DFT results

At the DFT-PBEsol level, a neutral V_In center (site 1 of 3) in ordered Sc0.4In0.6N (R3m, rhombohedral) (30-atom simulation cell, with respect to the elemental phases) shows an E_form of 6.49 eV.
At the BEEF-vdW level, a neutral Pd_Al center (4-fold site) in LaPd2Al2 (P4/nmm, tetragonal) (30-atom simulation cell, with respect to the elemental phases) (remark: doubtful: it includes the strain energy of another functional's geometry) shows an E_form of 0.40 eV.
At the DFT-r2SCAN level, a neutral C_Al center in WAlC2 (P3m1, trigonal) (36-atom simulation cell, with respect to the elemental phases) shows an E_form of 4.01 eV.
At the DFT-PBEsol level, a neutral O vacancy (site 2 of 2) in SrNb5O8 (P4/m) (28-atom cell, from the pure elements) shows an E_form of 5.71 eV.
According to PET-MAD-S 1.6 (machine-learned potential), a neutral S_Se center (site 3 of 3) in HgZn5S3Se3 (Pm, monoclinic) (24-atom simulation cell, with respect to the elemental phases) has an E_form of -0.23 eV.
At the BEEF-vdW level, a neutral Cd_i center in CdGeTeO6 (P312, trigonal) (27-atom simulation cell, with respect to the elemental phases) (remark: doubtful: it includes the strain energy of another functional's geometry) shows an E_form of 3.34 eV.
At the r2SCAN+D3(BJ)-ATM level, a neutral V_Br center in Zn2PBr (P-4m2, tetragonal) (32-atom simulation cell, with respect to the elemental phases) (remark: doubtful: it includes the strain energy of another functional's geometry) shows an E_form of 4.18 eV.
At the DFT-PBEsol level, a neutral Fe_Co center in FeCo2S4 (I41/amd, tetragonal) (28-atom simulation cell, with respect to the elemental phases) shows an E_form of 0.19 eV.
At the rVV10 level, a neutral Cd-on-Zn antisite (site 2 of 2) in CdSnZn2O4 (Pm) (32-atom cell, from the pure elements) (remark: doubtful: a label or description may not fit the structure that was computed) shows an E_form of 0.93 eV.
At the AM05 level, a neutral Bi interstitial in MgInBi (F-43m) (24-atom cell, from the pure elements) (remark: doubtful: it includes the strain energy of another functional's geometry) shows an E_form of 1.19 eV.
At the DFT-r2SCAN level, a neutral V_Pd center in Zr4PdAg (P4/mmm, tetragonal) (24-atom simulation cell, with respect to the elemental phases) shows an E_form of 2.28 eV.
According to DFT-r2SCAN, a neutral B vacancy (site 1 of 3) in Sr2H3B5O11 (C2) (42-atom cell, from the pure elements) has an E_form of 10.98 eV.
According to DFT-r2SCAN, a neutral V_Pd center in FeCoPdNi (P4mm, tetragonal) (32-atom simulation cell, with respect to the elemental phases) (remark: doubtful: it includes the strain energy of another functional's geometry) has an E_form of 0.80 eV.
According to SevenNet-l3i5 (machine-learned potential), a neutral V_Rh center in LaRhSi3 (I4mm, tetragonal) (25-atom simulation cell, with respect to the elemental phases) has an E_form of 2.86 eV.
According to SevenNet-0 (machine-learned potential), a neutral V_Nb center in Ta2NbC3 (P-3m1, trigonal) (48-atom simulation cell, with respect to the elemental phases) has an E_form of 3.19 eV.
According to GAM, a neutral Te_Cu center in CaScCuS2Te (Cmcm, orthorhombic) (36-atom simulation cell, with respect to the elemental phases) (remark: doubtful: it includes the strain energy of another functional's geometry) has an E_form of 3.35 eV.
At the DFT-HSE06 level, a neutral V_Sc center in ScHfGa6 (P4/mmm, tetragonal) (32-atom simulation cell, with respect to the elemental phases) (remark: doubtful: it includes the strain energy of another functional's geometry) shows an E_form of 2.20 eV.
According to optB88-vdW, a neutral V_S center (site 1 of 2) in CsRbNa2S2 (P4mm, tetragonal) (48-atom simulation cell, with respect to the elemental phases) (remark: doubtful: it includes the strain energy of another functional's geometry) has an E_form of 4.59 eV.
At the DFT-PBEsol level, a neutral V_Cu center (3-fold site) in hexagonal CuS (36-atom host supercell, S-rich regime) shows an E_form of 0.30 eV.
At the rVV10 level, a neutral V_S center (next to 3 Hf) in HfSnS2Te2 (P3m1, trigonal) (24-atom simulation cell, with respect to the elemental phases) shows an E_form of 4.43 eV.
According to PET-OMat-S (machine-learned potential), a neutral V_As center in In7P2As2Sb3 (I-4m2, tetragonal) (28-atom simulation cell, with respect to the elemental phases) has an E_form of 1.81 eV.
According to DFT-HSE06, a neutral Sc_Zr center in ScZr4 (C2/m, monoclinic) (30-atom host supercell, Sc-rich regime) (remark: doubtful: it includes the strain energy of another functional's geometry) has an E_form of 0.03 eV.
According to PET-MAD-S 1.6 (machine-learned potential), a neutral V_S center (site 2 of 3) in K2Sn2S5 (C2/c, monoclinic) (36-atom simulation cell, with respect to the elemental phases) has an E_form of 1.35 eV.
According to DFT-r2SCAN, a neutral Bi-on-Na antisite (site 2 of 2) in Na4Ag2SbBi (Amm2) (32-atom cell, from the pure elements) has an E_form of 1.56 eV.
At the SevenNet-0 (machine-learned potential) level, a neutral Na_Hf center in NaBiHf2O6 (C2/m, monoclinic) (30-atom simulation cell, with respect to the elemental phases) shows an E_form of 7.75 eV.
At the DFT-HSE06 level, a neutral V_Ag center (next to 8 Ag and 4 In) in Ag12In3Sn (Fmmm, orthorhombic) (32-atom simulation cell, with respect to the elemental phases) (remark: doubtful: it includes the strain energy of another functional's geometry) shows an E_form of 0.68 eV.
According to vdW-DF2, a neutral F vacancy in BaAlSiF (P4/nmm) (32-atom cell, from the pure elements) has an E_form of 6.02 eV.
According to DFT-HSE06, a neutral W_Cr center in WCr4 (I4/m, tetragonal) (25-atom host supercell, W-rich regime) (remark: doubtful: it includes the strain energy of another functional's geometry) has an E_form of 0.30 eV.
According to DFT-PBEsol, a neutral As vacancy (site 3 of 5) in Al7As5Sb2 (R3m) (42-atom cell, from the pure elements) has an E_form of 3.92 eV.
According to MACE-MPA-0 (machine-learned potential), a neutral In vacancy (site 1 of 4) in IrIn5 (Pmma) (24-atom cell, In-rich) has an E_form of 0.76 eV.
According to TM, a neutral Se_i center in Cd2HgSe3 (Cm, monoclinic) (30-atom simulation cell, with respect to the elemental phases) (remark: doubtful: it includes the strain energy of another functional's geometry) has an E_form of 1.04 eV.
According to PET-OMat-S (machine-learned potential), a neutral Y interstitial in Be2Y2SiO7 (P-421m) (48-atom cell, from the pure elements) has an E_form of 7.39 eV.